Within GGA-PBEsol, Lu2Zr2O7 (No. 12) is found to have a static dielectric constant of 12.